1. AsCs2Mg2P5Zn6 in Fmm2: mBJ average electron effective mass 0.30 mₑ
2. IrSiY2 in C2, Ag(Ir), 1/7 substitution: PET-OMAD-S (machine-learned potential) energy of substitution 1.08 eV